## α-MoO3, Br on the O site (BrO), 4c Wyckoff site, 1 Mo neighbors, mean distance 1.67 Å
HSE06 hybrid DFT results
distance from the Br atom to its nearest neighbour, Mo (charge +1): 2.28 Å
displacement of the Br atom from the lattice site (charge +1): 0.27 Å
distance from the Br atom to its nearest neighbour, Mo (charge 0): 2.34 Å
displacement of the Br atom from the lattice site (charge 0): 0.27 Å